First-principles data

A Cl atom (bonded to Zr, and to Ta of the surface; one of 4 alike) of intact adsorbed ZrCl4 on adsorbate-free cubic-phase TaN(100) with structural distortion (at a coverage of 0.65/nm²) was studied in r2SCAN+rVV10 (remark: the thin slab distorts; the surface is metastable, as it has a lower form), where its bond length Cl-Zr equals 2.56 Å, its bond length Cl-Ta (to the surface) equals 2.54 Å and its height above the adsorbate-free surface's top heavy atom equals 1.9 Å.